## non-crystalline InGaZnO4, O atom (neighbours Zn at 1.91 Å (which has 4 O), Zn at 2.06 Å (5 O), In at 2.09 Å (5 O), In at 2.28 Å (6 O)), melt-quench model no. 6, without defects, 1 eV smearing, energy calibration from the experimental ZnO peak position
LAK with a full core hole on r2SCAN geometries results
remark: such values missed their lab check; a learned potential made the glass
O K-edge absorption onset at a cross section of 0.25 Mb: 531.56 eV
spectral centroid Ec of the oxygen K-edge absorption in the range 528 to 548 eV: 538.77 eV
energy position of peak 1 of 4 in the O K-edge X-ray absorption near-edge structure: 533.7 eV
photon energy of O K-edge absorption peak 2 of 4: 536.5 eV
O K-edge absorption peak energy (3rd of 4 peaks): 538.3 eV
location of the 4th of 4 maxima in the O K-edge absorption cross-section: 544.5 eV

## densified a-SiO2, one CO2 molecule, at one cell's bottleneck, in a ring of 10 Si and 10 O atoms, centred 1.97 Å from the nearest atom of the undisturbed glass, closest contact O to O 2.47 Å, at the transition state
r2SCAN+rVV10 results
remark: the glass is a bond-switching model
7th highest harmonic frequency of the guest (host atoms fixed): 210 1/cm
8th highest harmonic frequency of the guest (host atoms fixed): 130 1/cm

## dissociative attachment process e + RuH2Cl → H⁻ + RuHCl in the gas phase
CCSD(T)//ωB97X-D3(BJ) results
remark: not checked against measurements; a species has a lower, rearranged form; a ground state's spin is unsure
minimum energy thermochemically required for the reaction at 0 K: 1.77 eV

## gaseous CHCl=CHCl, name: (Z)-1,2-dichloroethylene
ωB97X-D3(BJ) results
R_C–Cl: 1.712 angstrom
R_C–H: 1.082 angstrom
C–C interatomic distance: 1.323 angstrom

## monoclinic HfO2 (P21/c), C on O's site next to interstitial H, charge -1, at a 4-fold site of O, C1 symmetry
PBEsol at r2SCAN's lattice results
C–H bond length at the defect: 1.124 angstrom

## otherwise H-covered Ge(001)-2×1, reaction SiH3* + H* → SiH2* + H2(g) (elimination from an adsorbed fragment; the group's H leaves with the other site's H) at the two atoms of one dimer (Ge-SiH3 and Ge-H), 2.56 nm² cell
RPBE//r2SCAN+rVV10 results
remark: not checked against measurements; the path's product lies well above the lowest
E_rxn, adsorbed final state, no desorption: 2.07 eV

## surface step cyclo[CH(SiH3)CHCHCHCH]* → (Cp)* + SiH3* on the Ru/Si-terminated CsCl-type RuSi(110) surface
harmonic transition-state theory on rev-vdW-DF2 results
remark: this method missed its lab check on barriers; it probably has a faster way to split
lg(k_fwd/s⁻¹) at 200 °C: 3.8
lg(k_fwd/s⁻¹) at 300 °C: 5.7
lg(k_fwd/s⁻¹) at 400 °C: 7.0
log10 of the reverse reaction rate per site in s⁻¹ at unit coverages and 300 °C: 7.3
log₁₀ of the surface reaction probability per collision from the gas phase at 300 °C: 0.0

## non-crystalline Ga2O3, Ga atom (bonded to 4 O; 3.51 Å from the defect) at an O vacancy holding two H (charge +2; as one H on metal and a hydroxyl; the missing O was bonded to 3 Ga; nearest metals Ga at 1.8 Å, Ga at 1.8 Å, Ga at 2.6 Å, Ga at 3.1 Å and Ga at 3.5 Å)
HSE06 on r2SCAN geometries results
remark: such values missed their lab check; a learned potential made the glass
NQCC C_Q for Ga-71: 16.2 MHz

## gaseous Ni(CO)3(CNMe), name: tricarbonyl(methyl isocyanide)nickel
binary-encounter-Bethe (BEB) theory on Hartree-Fock orbitals with an ωB97M-V threshold results
remark: not checked against measurements; its ionization threshold is unsure; Hartree-Fock's electronic state may differ from DFT's
electron-impact TICS at 50 eV: 13.7 Å²
electron-impact TICS at 70 eV: 15.7 Å²
electron-impact TICS at 100 eV: 16.4 Å²
electron-impact TICS at 200 eV: 14.6 Å²
electron-impact TICS at 500 eV: 9.55 Å²
electron-impact TICS at 1000 eV: 6.08 Å²

## breakdown of CH3OH already adsorbed on molybdenum (321) into CH3* and OH*
harmonic transition-state theory on r2SCAN+rVV10//rev-vdW-DF2 results
remark: the same calculation in rev-vdW-DF2 missed its lab check on barriers
lg(k_fwd/s⁻¹) at 200 °C: 6.5
lg(k_fwd/s⁻¹) at 300 °C: 7.8
lg(k_fwd/s⁻¹) at 400 °C: 8.8
log10 of the reverse reaction rate per site in s⁻¹ at unit coverages and 300 °C: -15.4
log₁₀ of the surface reaction probability per collision from the gas phase at 300 °C: 0.0

## Si2N2O (Cmc21), Mn on Si's site, in its lowest form at each charge
DD-r2SCAN results
remark: the supercell may bias an open shell's anisotropy; not checked against measurements
biaxial strain coefficient of the formation energy ((001) plane, tensile strain positive) in charge state -1, Fermi energy at the valence-band maximum: -198 meV/%
formation energy change per unit tensile strain under [100] uniaxial stress, q = -1, EF at the valence band maximum: -91 meV/%

## aluminum interstitial in amorphous Si4O5N2, q = +1 e, Fermi level in mid-gap, arithmetic mean over the global-minimum sites of the cells
PBEsol on r2SCAN geometries results
remark: not checked against measurements; a learned potential made the glass
formation energy with μ_Al = E(bulk Al): 0.09 eV
solution energy with a gas-phase Al atom as reference: -3.72 eV